crystal	system	functional	remark	shortest bond length Mo-N [Å]	longest bond length Mo-N [Å]	shortest bond length Mo-Mo (to the surface) [Å]	longest bond length Mo-Mo (to the surface) [Å]	height above the adsorbate-free surface's top heavy atom [Å]
clean Mo(110)	Mo atom (bonded to 4 N, and to 3 Mo of the surface) of intact adsorbed Mo(NMe2)4, surface coverage 0.89 nm⁻²	r2SCAN+rVV10	partly dissociated, with a bond stretched by over 18%	1.99	2.36	2.58	2.98	2.2